First-principles data

compound	space group	case	theory	result
W5MoN6	P3m1	-	DFT-LDA	density of states within about 0.4 eV of the Fermi energy 0.663 states/eV per atom
Zr2Ta3WC6	P-3m1	neutral zirconium monovacancy (V_Zr), cell size N_atoms = 36	DFT (PBEsol)	density of states within about 0.4 eV of the Fermi energy 0.264 states/eV per atom
Ta4Nb3V	P4/mmm	molybdenum substitutional on niobium (Mo_Nb) (14-fold site), site fraction 1/12	HSE03	density of states within about 0.4 eV of the Fermi energy 1.211 states/eV per atom
B2 PdCu	-	tungsten substitutional on copper (W_Cu), site fraction 1/16	AM05	density of states within about 0.4 eV of the Fermi energy 0.466 states/eV per atom
BaPd2Sb2	P4/nmm	-	optB88-vdW	density of states within about 0.4 eV of the Fermi energy 0.519 states/eV per atom
La2Pd3Zn6	P-62m	-	HISS	density of states within about 0.4 eV of the Fermi energy 0.399 states/eV per atom
Hf2VS3Se3	P1	-	rVV10	density of states within about 0.4 eV of the Fermi energy 0.442 states/eV per atom; spin polarisation in the vicinity of the Fermi level 74.38 %; maximum site-projected spin moment 1.155 μ_B
Y2PTe	R3m	sulfur substitutional on phosphorus (S_P), 25% S-doped	r2SCAN+SOC	density of states within about 0.4 eV of the Fermi energy 0.406 states/eV per atom
Hf2AgCu	P4mm	-	HSE06 hybrid DFT	density of states within about 0.4 eV of the Fermi energy 0.416 states/eV per atom
Ti5Co3	P6_3/mcm	-	TM	density of states within about 0.4 eV of the Fermi energy 1.142 states/eV per atom
MgLa4Zn	P4/mmm	-	HSE06 hybrid DFT	density of states within about 0.4 eV of the Fermi energy 0.959 states/eV per atom
Ti2Ag	I4/mmm	-	HSE06 hybrid DFT	density of states within about 0.4 eV of the Fermi energy 0.435 states/eV per atom